HSE06 ΔSCF on r²SCAN+rVV10 geometries run on Si(100)-(2×1) with two H atoms per dimer, one at each end, F atom (in F2S; bonded to S; one of 2 alike) of reacted SF4 (split into F2S (on Si) and 2 × F (on Si)), coverage 0.85 per nm² (remark: not checked against measurements; other products may be lower) finished: F 1s core-level shift vs. the mean of the non-equivalent S-bonded F sites in gaseous SF4 = -4.81 eV
RPBE ΔSCF on r²SCAN+rVV10 geometries run on Mo(110) with one threefold-site O atom per two top-layer Mo atoms (2×1 periodicity), F atom (bonded to 3 Mo of the surface) of reacted HF (split into F (on Mo) and H (on Mo)), coverage 0.89 per nm² (remark: not checked against measurements; other products may be lower) finished: F 1s BE shift (after adding the work function of the surface without adsorbates, reference: F attached to H in HF vapor) = -4.74 eV
r²SCAN ΔSCF on r²SCAN+rVV10 geometries run on hydroxyl-covered (0001) face of alpha-Al2O3 bearing 15.3 bridged OH groups per square nanometre, F atom (bonded to Mo) of intact adsorbed MoF6, coverage 0.73 per nm² (remark: not checked against measurements; a bond of the surface opens; less sure, as electrons probably drifted into a level that the hole pulls down; a charge-transfer final state, so the main line may lie higher) finished: F 1s binding energy shift relative to F bonded to Mo in gas-phase MoF6 = -3.78 eV, screening term in ΔE_B(F 1s) relative to Mo-bound F in MoF6(g) = -1.59 eV
PBEsol ΔSCF on r²SCAN geometries run on zinc-blende SiGe (F-43m), interstitial F next to interstitial O, an ordered alloy, charge +1, atom: F with 1 Si at 1.67 Å and 1 Ge at 2.11 Å, part of the defect (remark: such values missed their lab check, which had only other elements; one k-point can split like atoms by about 0.3 eV) finished: F 1s core-level binding energy shift relative to interstitial F in charge state -1 = 2.93 eV
PBEsol ΔSCF on r²SCAN+rVV10 geometries run on hydroxylated monoclinic HfO2(-111), with 2.3 terminal OH and 2.3 bridging OH per nm², F atom (bonded to Hf, and to Hf of the surface; one of 2 alike) of intact adsorbed HfF4, coverage 0.76 per nm² (remark: not checked against measurements) finished: F 1s binding energy shift relative to F bonded to Hf in gas-phase HfF4 = -2.12 eV
r²SCAN ΔSCF on r²SCAN+rVV10 geometries run on (101) surface of α-cristobalite SiO2 with a single-silanol density of 4.9 nm⁻², F atom (bonded to Si of the surface) of reacted XeF2 (split into FHOXe (with OH from the slab, with no bond to the surface) and F (on Si)), coverage 0.61 per nm² (remark: not checked against measurements; other products may be lower) finished: F 1s binding energy shift relative to F bonded to Xe in gas-phase XeF2 = 1.15 eV, F 1s initial-state shift vs. Xe-bound F in XeF2(g) = 0.77 eV, screening term in ΔE_B(F 1s) relative to Xe-bound F in XeF2(g) = 0.38 eV
RPBE ΔSCF on r²SCAN+rVV10 geometries run on bare C54-TiSi2(001), F atom (bonded to C, and to Ti of the surface) of intact adsorbed hexafluoroacetylacetone (enol), coverage 0.64 per nm² (remark: not checked against measurements; the thin slab distorts; the surface is metastable, as it has a lower form) finished: core-level F 1s binding-energy shift (relative to F bonded to C in gaseous Hhfac, 1.34 Å from its heavy neighbour, after adding the adsorbate-free surface's work function) = -2.46 eV
RPBE ΔSCF on r²SCAN+rVV10 geometries run on bare W(110) slab, F atom (bonded to Si, and to W of the surface; F-Si 1.70 Å, F-surface W 2.22 Å) of intact adsorbed SiF4, coverage 0.88 per nm² (remark: not checked against measurements; partly dissociated, with a bond stretched by over 18%; at best metastable, as a reacted form is lower) finished: F 1s BE shift (after adding the work function of the surface without adsorbates, reference: F attached to Si in SiF4 vapor) = -3.95 eV